Calculated properties

At the DFT-r2SCAN level, HfMn₄Mo [F4̄3m] shows a density of 9.20 g/cm³, an energy above competing phases of 82 meV/atom, a cohesive energy of 4.16 eV/atom and a states at Fermi level of 0.64 per eV per atom. According to r2SCAN+U, F₄FeLi₂ [P4₂/mnm] has a formation energy of -2.8 eV per atom. According to DFT-r2SCAN, N₃TaTi [Pcca] has a density of 8.12 g/cm³, an energy above competing phases of 44 meV/atom and a cohesive energy of 6.83 eV/atom. According to r2SCAN+rVV10, Bi₂Ge₂S₅ [Pnma] has a volume of 23 Å³ per atom. At the r2SCAN+rVV10 level, Cu₂GeSTe₃Zn [Cm] shows a bulk modulus of 63 GPa. At the DFT-r2SCAN level, AgCo₂Zr [Pmma] shows a formation energy of -0.1 eV per atom. According to r2SCAN+U, SrCoO2F [Imm2] has a volume of 13 Å³ per atom. At the the RPA on the volume (on r2SCAN's orbitals) level, AlCaCo₂Si₂ [Cmcm] shows a volume by the RPA of 15.16 Å³ per atom. According to r2SCAN+U, cotunnite-type manganese difluoride has a shear modulus of 29 GPa and a Young's modulus of 79 GPa. In the lab, MnF2 (rutile, P42/mnm) shows a shear modulus of 29.99 GPa (293 K, Hill average of single-crystal constants, pulse ultrasonic). At the DFT-r2SCAN level, Mo3O5(OH) [P21/c] shows a net magnetic moment of 0.0 μB per atom. According to DFT-PBEsol, CoLuMnSi₂(102) [P4/nmm] has a surface energy of 2.3 J/m². According to DFT-r2SCAN, MgMn₂P₄Rh₂ [P2₁/c] has a formation energy of -0.6 eV per atom.